Pb₂Ga₂O₅ (lead gallium oxide) [Immm]
functional: HSE06 hybrid DFT
remark: doubtful: it includes the strain energy of another functional's geometry
formation energy: -1.27 eV/atom

AgSc4AlSe8 [P-42m]
functional: DFT (PBEsol)
elastic Debye temperature: 113.0 K

Cr2NbWN4 [P3m1]
functional: r2SCAN meta-GGA
lattice constant a: 3.158 Å
lattice constant c: 10.40 Å
density: 8.073 g/cm³
mean distance to the nearest neighbour: 1.915 Å
shortest distance from W to its first shell of neighbours: 2.000 Å
longest distance from W to its first shell of neighbours: 2.139 Å

Na₅O₄PTe [P4/nmm]
functional: AM05
volume: 19.3 Å³/atom

NaHg₂GaS₄ (sodium mercury gallium sulfide) [P1]
functional: evGW0@r2SCAN
calculated band gap: 1.66 eV

intermetallic MgTaRuCu [F4̄3m]
functional: MACE-MPA-0 (machine-learned potential)
shear modulus (Hill average): 42.88 GPa
Young's modulus (Hill average): 118.2 GPa
elastic constant C11: 187.6 GPa
elastic constant C12: 148.3 GPa
elastic constant C44: 71.82 GPa
Poisson's ratio (Hill average): 0.378

Hg₃STe₂ [C2], C2 order with 48% unlike pairs
functional: HSE06 hybrid DFT
density: 7.423 g/cm³
mean distance to the nearest neighbour: 2.521 Å
lattice constant a: 21.81 Å
lattice constant b: 4.749 Å
lattice constant c: 8.210 Å
β of the conventional cell: 110.7 °

SnSi₂ (tin silicide) [P6/mmm]
functional: r2SCAN+SOC
remark: doubtful: it includes the strain energy of another functional's geometry
formation energy: 0.59 eV/atom

BaOsF6 [R-3m], at 10 GPa
functional: HSE06 hybrid DFT
lattice constant a: 7.257 Å
lattice constant c: 6.963 Å
density: 6.926 g/cm³
mean distance to the nearest neighbour: 2.012 Å
shortest distance from Ba to its first shell of neighbours: 2.657 Å
longest distance from Ba to its first shell of neighbours: 2.786 Å

tetragonal Ge₃Nb₅, at 15 GPa
functional: rev-vdW-DF2
density of states within about 0.4 eV of the Fermi level: 0.428 states/eV per atom

SnSiTe3 [P-31m]
functional: rev-vdW-DF2
density of states within about 0.2 eV of the Fermi level: 0.417 states/eV per atom

MnRhCoGe (manganese rhodium cobalt germanide) [F4̄3m]
functional: r2SCAN meta-GGA
bulk modulus: 196 GPa

ThZrTiO₆ (thorium zirconium titanium oxide) [Cm], +0.8% uniaxial strain along [100]
functional: r2SCAN meta-GGA
calculated band gap: 3.68 eV

intermetallic Nb₃V₃Fe₂ [C2/m]
functional: SCAN+rVV10
remark: doubtful: it includes the strain energy of another functional's geometry
formation energy: 0.05 eV/atom

BaAl₂HfO₆ (barium aluminum hafnium oxide) [R32]
functional: GW (G0W0@r2SCAN)
calculated band gap: 5.08 eV

TiPdSi₂ (titanium palladium silicide) [P4/mmm], +2% biaxial strain in the (001) plane, other dimensions held
functional: r2SCAN meta-GGA
mean distance to the nearest neighbour: 2.695 Å
shortest distance from Ti to its first shell of neighbours: 2.695 Å
longest distance from Ti to its first shell of neighbours: 2.871 Å

intermetallic HfMn₃Ga₈ [P3m1]
functional: MACE-MPA-0 (machine-learned potential)
volume: 16.5 Å³/atom

aluminum diboride [P6/mmm], +2.4% shear strain between [11-20] and [1-100]
functional: DFT-LDA
density of states within about 0.2 eV of the Fermi level: 0.121 states/eV per atom
energy relative to the unstrained cell: 3.755 meV/atom
shear stress: 6.016 GPa

Br₂I₂Na₂Zn [P1]
functional: r2SCAN meta-GGA
static dielectric constant: 4.6

LaAuGa6 [P4/mmm], +3% biaxial strain in the (001) plane, other dimensions held
functional: r2SCAN meta-GGA
mean distance to the nearest neighbour: 2.704 Å
shortest distance from La to its first shell of neighbours: 3.415 Å
longest distance from La to its first shell of neighbours: 3.512 Å

intermetallic CaLa₂Zn₆ [P6/mmm], +1.5% uniaxial strain along [0001]
functional: DFT (PBEsol)
density of states within about 0.2 eV of the Fermi level: 0.812 states/eV per atom

ordered Ga₀.₆Al₀.₄P₀.₈Sb₀.₂ [R3m]
functional: DFT (PBEsol)
lowest optical phonon at the zone centre (negative if imaginary): 39.85 cm⁻¹
reflectance at 589 nm: 36.89 %
refractive index at 589 nm: 4.055
extinction coefficient at 589 nm: 0.384
refractive index at 193 nm: 1.141
extinction coefficient at 193 nm: 2.657

CdLi₂SiTe₄ [I4̄2m]
functional: r2SCAN meta-GGA
calculated smallest direct gap: 1.653 eV

PtSSe [P6₃mc]
functional: DFT-LDA
mean electron effective mass: 0.23 m_e